Simulation summary

BiSbSiO5 in Cm was studied in CAM-B3LYP (remark: doubtful: it includes the strain energy of another functional's geometry), where its formation energy referenced to the Cmc21 phases of Bi₂SiO₅ and Sb₂SiO₅ equals 3.474 meV/atom.